First-principles data

compound; symmetry; method; remark; result
monoclinic AgCrTaO₅; C2/c; PBE+U; -; E_form -2.2 eV/atom
cubic RbLiSe; F-43m; SCAN; -; average electron effective mass 0.33 m_0
monoclinic NaLiV₂Se₄; P2/m; MACE-MPA-0 (machine-learned potential); -; B_0 43 GPa
MgHgI4; P-4m2; optB88-vdW; without LO-TO splitting; ω_max(Γ) 309 cm^-1